First-principles data

At the r2SCAN level, a (001)-oriented surface of Ca₂Ir₂GaAl (C2/c) (film thickness 8.3 Å) shows a work function φ of 3.54 eV.